Crystal; System; Method; Remark; Result
reaction Ir(cod)(Cp)* + O* → Ir(cyclo[CCHCHCHCH])(cod)* + OH* on Ir(211); cod: 1,5-cyclooctadiene; harmonic transition-state theory on optB88-vdW//rev-vdW-DF2; the same calculation in rev-vdW-DF2 missed its lab check on barriers; "log10 of the forward rate constant in s⁻¹ at 200 °C, per site at unit coverages -0.1; log10 of the forward rate constant in s⁻¹ at 300 °C, per site at unit coverages 2.2; log10 of the forward rate constant in s⁻¹ at 400 °C, per site at unit coverages 3.8; log10(k_rev/s⁻¹) at 300 °C, per site at unit coverages -22.0"
dissociation of adsorbed AlHCl2 into adsorbed AlHCl and Cl on the Al/Ni-terminated NiAl(110) surface; -; harmonic transition-state theory on RPBE//rev-vdW-DF2; no saddle was found on the path; "decadic logarithm of the forward rate coefficient in s⁻¹ at 200 °C 7.5; decadic logarithm of the forward rate coefficient in s⁻¹ at 300 °C 8.7; decadic logarithm of the forward rate coefficient in s⁻¹ at 400 °C 9.5; log10(k_rev/s⁻¹) at 300 °C, per site at unit coverages 12.9; log10 of the fraction of gas-phase collisions with the surface that lead to reaction at 300 °C 0.0"
reaction Ru(Me-amd)(CO)2* → Ru(Me-amd)(CO)* + CO* on Al-terminated RuAl(100); Me-amd: N,N'-dimethylacetamidinate; harmonic transition-state theory on rev-vdW-DF2; "this method missed its lab check on barriers; the saddle has no imaginary mode on a rigid slab; the barrier may be too low, as DFT didn't follow the whole path"; "decadic logarithm of the forward rate coefficient in s⁻¹ at 200 °C -2.7; decadic logarithm of the forward rate coefficient in s⁻¹ at 300 °C 0.1; decadic logarithm of the forward rate coefficient in s⁻¹ at 400 °C 2.0; log10(k_rev/s⁻¹) at 300 °C, per site at unit coverages 5.2"
dissociation of adsorbed CH3NH into adsorbed CH3N and H on the Co/Si-terminated CoSi2(110) surface; -; harmonic transition-state theory on r2SCAN+rVV10//rev-vdW-DF2; the same calculation in rev-vdW-DF2 missed its lab check on barriers; "decadic logarithm of the forward rate coefficient in s⁻¹ at 200 °C 2.9; decadic logarithm of the forward rate coefficient in s⁻¹ at 300 °C 4.7; decadic logarithm of the forward rate coefficient in s⁻¹ at 400 °C 6.0; log10(k_rev/s⁻¹) at 300 °C, per site at unit coverages 3.1"
reaction step from Al(CH3)3F* and MoF5* to Al(CH3)2F* and Mo(CH3)F5* on the Mo(110) facet; -; harmonic transition-state theory on optB88-vdW//rev-vdW-DF2; "the same calculation in rev-vdW-DF2 missed its lab check on barriers; the barrier may be far too high, as the path may not begin at the reactant's lowest pose; only an estimate, as no saddle converged; a reactant or product has no intact minimum"; "log10 of the forward rate constant in s⁻¹ at 200 °C, per site at unit coverages -6.8; log10 of the forward rate constant in s⁻¹ at 300 °C, per site at unit coverages -3.6; log10 of the forward rate constant in s⁻¹ at 400 °C, per site at unit coverages -1.3"
dissociation of adsorbed AlClI into adsorbed AlI and Cl on the Al/Rh-terminated RhAl(110) surface; -; harmonic transition-state theory on r2SCAN+rVV10//rev-vdW-DF2; "the same calculation in rev-vdW-DF2 missed its lab check on barriers; a pose with a barely broken bond is lower; a lower path, on which other bonds change too, may exist"; "decadic logarithm of the forward rate coefficient in s⁻¹ at 200 °C 6.3; decadic logarithm of the forward rate coefficient in s⁻¹ at 300 °C 7.3; decadic logarithm of the forward rate coefficient in s⁻¹ at 400 °C 8.1"
reaction Al(CH3)(Cp)* → Al(Cp)* + CH3* on Al-terminated γ-TiAl(110); -; harmonic transition-state theory on RPBE//rev-vdW-DF2; -; "decadic logarithm of the forward rate coefficient in s⁻¹ at 200 °C 12.2; decadic logarithm of the forward rate coefficient in s⁻¹ at 300 °C 12.3; decadic logarithm of the forward rate coefficient in s⁻¹ at 400 °C 12.3; log10(k_rev/s⁻¹) at 300 °C, per site at unit coverages 9.0"
reaction Mo(CO)* → Mo* + CO* on Si-terminated hexagonal MoSi2(10-11); -; harmonic transition-state theory on r2SCAN+rVV10//rev-vdW-DF2; "the same calculation in rev-vdW-DF2 missed its lab check on barriers; an earlier saddle may be higher"; "decadic logarithm of the forward rate coefficient in s⁻¹ at 200 °C -1.3; decadic logarithm of the forward rate coefficient in s⁻¹ at 300 °C 1.1; decadic logarithm of the forward rate coefficient in s⁻¹ at 400 °C 2.8; log10(k_rev/s⁻¹) at 300 °C, per site at unit coverages 5.2"